Within hybrid DFT (HSE06), WMoSTe₃ (C2/m, #12) is found to have a calculated VBM–CBM gap of 0.93 eV.
SnPbZrTiO₆ (Pmm2, #25) was studied in DFT (r2SCAN), where its calculated VBM–CBM gap equals 1.75 eV.
Within HSE06@PBE, a (1 0 0) slab of sodium lithium gallium telluride NaLiGa₂Te₄ (I4̄, #82) (thickness t = 13.5 Å) is found to have a calculated VBM–CBM gap of 2.27 eV.
Within r2SCAN0, Ce₂SnSiO₈ (I4̄m2, #119) is found to have a calculated VBM–CBM gap of 3.93 eV.
A two-dimensional crystal of As₂Sb₂Se₃Te₃ (Cm, #8) (2 layers thick) was studied in PBE+D3(BJ), where its calculated VBM–CBM gap equals 0.26 eV.
Within DFT-PBE, a two-dimensional crystal of zirconium tin selenide ZrSn₂Se₆ (C2/m, #12) (thickness 1 layer) is found to have a calculated VBM–CBM gap of 0.20 eV.
ordered ZnS₀.₅Se₀.₅ (P4̄m2, #115) was studied in GW (G0W0 from PBE), where its calculated VBM–CBM gap equals 2.66 eV.
Within DFT-PBEsol, the (100) surface of K2S3 (Cmc21) (14.3 Å film) is found to have a calculated VBM–CBM gap of 1.34 eV.
Within LDA+U, SiV₂MoO₁₀ (P4̄, #81) is found to have a calculated VBM–CBM gap of 1.80 eV.
A (001) thin film of intermetallic CuAuSn (~13 Å thick ({001} of the parent tetragonal lattice)) was studied in DFT-PBE, where its calculated VBM–CBM gap equals 0.00 eV.
Within DFT (r2SCAN), intermetallic Al₂MnCu(1 1 0) surface (P4/mmm, #123) (thickness t = 5.9 Å) is found to have a calculated VBM–CBM gap of 0.00 eV.
Within HSE06@PBE, a (1 0 0) slab of rubidium potassium sulfide RbKS₃ (Cmc2₁, #36) (thickness t = 14.7 Å) is found to have a calculated VBM–CBM gap of 2.41 eV.
Pb₃Se₂Te(1 0 0) surface (Immm, #71) (thickness t = 4.5 Å) was studied in LAK, where its calculated VBM–CBM gap equals 1.33 eV.
NbSeSBr₂ (Cm, #8) was studied in hybrid DFT (HSE06), where its calculated VBM–CBM gap equals 2.00 eV.
Within DFT (r2SCAN), MgZnS2 (R3m) is found to have a calculated VBM–CBM gap of 3.04 eV.
Within DFT (r2SCAN), Hf₄CN₃(112̄0) surface (R3̄m, #166) (thickness t = 4.8 Å) is found to have a calculated VBM–CBM gap of 0.00 eV.